DFT results

| Compound | Symmetry | System | Functional | Remark | Result | experimental value |
|---|---|---|---|---|---|---|
| monoclinic YInGa2Al2P6 | Cm | - | GGA-PBEsol | - | volumetric mass density 3.569 g/cc; mean nearest-neighbor separation 2.396 Å; cell parameter a 14.90 Å; unit-cell edge length b 3.975 Å; unit-cell edge length c 9.559 Å; angle between the a and c axes of the conventional cell 106.7 ° | - |
| monoclinic PtPdIr2Si4 | Pm | - | GGA-PBEsol | - | density of states within about 0.2 eV of the Fermi energy 0.154 states/eV per atom | - |
| monoclinic In2B2N3As | Cm | - | GGA-PBE | - | distance from arsenic to the closest atom in its first coordination shell 2.146 Å; maximum first-shell As–neighbour separation r_max 2.149 Å | - |
| Rb2BrI | P4/mmm | - | GGA-PBE | - | elastic stiffness constant C33 28.85 GPa; elastic stiffness constant C44 2.94 GPa | - |
| AlN | F-43m | - | LDA (VWN) | - | theoretical bandgap energy 3.24 eV | band gap = 5.34 eV (zincblende) |
| orthorhombic Ca2TiSnO6 | Amm2 | - | MACE-MPA-0 (machine-learned potential) | - | mean atomic volume 13.0 Å3/atom | - |
| Ca2Sn2Se3Te3 | Cm | - | vdW-DF-cx | doubtful: it includes the strain energy of another functional's geometry | ΔEf -0.77 eV per atom | - |
| orthorhombic GaInAsSb | Pmm2 | +2.25% [100]/[010] shear strain | GGA-PBE | - | mean nearest-neighbor separation 2.625 Å; distance from gallium to the closest atom in its first coordination shell 2.571 Å; maximum first-shell Ga–neighbour separation r_max 2.677 Å | - |
| rhombohedral K4ZnAsP | R3m | uniaxial strain ε = +3% along [11-20] | GGA-PBE | doubtful | hole conductivity effective mass (directional harmonic mean) 2.166 m_e | - |
| tetragonal Al4P2AsSb | P-42m | uniaxial strain ε = -2.4% along [110] | GFN1-xTB (tight binding) | - | lowest q = 0 optical phonon frequency ν_opt (minus sign if imaginary) 44.65 cm⁻¹ | - |
| tetragonal BaSnTi2O6 | I4mm | - | optB86b-vdW | - | theoretical bandgap energy 1.52 eV | - |
| hexagonal Ca3ZrCAs2 | P-6m2 | - | GGA-PBEsol | doubtful | density of states within about 0.2 eV of the Fermi energy 0.431 states/eV per atom | - |
| trigonal MnSiSb2 | P3m1 | (0001) plane strained biaxially by +3%, remaining dimensions unchanged | GGA-PBE | - | magnetic moment 0.90 μB per atom | - |
| trigonal Cd2SSe | P3m1 | - | GGA-PBE | - | lowest q = 0 optical phonon frequency ν_opt (minus sign if imaginary) 38.29 cm⁻¹ | - |
| cubic MnN2O6 | Pa-3 | uniaxial strain ε = +1% along [111] | GGA-PBEsol | - | magnetic moment 0.56 μB per atom | - |
| hexagonal WReS4 | P-6m2 | external pressure of 6 GPa | r²SCAN+rVV10 | - | density of states within about 0.2 eV of the Fermi energy 0.549 states/eV per atom | - |